DFT results

bare Ru(0001) as against amorphous SiO2 with 4.1 × 10¹⁴ OH/cm², initial uptake of bis(hexafluoroacetylacetonato)copper with no inhibitor, precursor at 10 Pa by transition-state theory on rev-vdW-DF2//r2SCAN+rVV10 (no better than guessing on published processes) (remark: this method missed its lab check on sticking probabilities; first steps on ideal surfaces, not a film's selectivity; one patch of a glass that a learned potential made; the slab has a lower form; this approach missed its lab check on selectivity; uptake on Ru(0001) may be too high) => log10 of the uptake rate ratio of Ru(0001) to SiO2 at 150 °C 4.7, log10 of the uptake rate ratio of Ru(0001) to SiO2 at 250 °C 5.0, log10 of the uptake rate ratio of Ru(0001) to SiO2 at 350 °C 5.1